Q: What does r2SCAN give for hexagonal Mg<sub>6</sub>PtBi<sub>2</sub> (P-62m)?
A: The shear modulus is 11.7 GPa, the Young's modulus is 32.5 GPa, the Poisson ratio is 0.39, the density is 6.10 g/cm³, the hydrostatic bulk modulus is 49.7 GPa and the universal anisotropy index is 3.0.

Task: estimate the r2SCAN result for tetragonal YPt<sub>9</sub>Al<sub>2</sub> (P4/mmm).
Answer: shear modulus 80.8 GPa, Young's modulus 216 GPa, Poisson ratio 0.34, density 16.9 g/cm³, hydrostatic bulk modulus 222 GPa and universal anisotropy index 0.31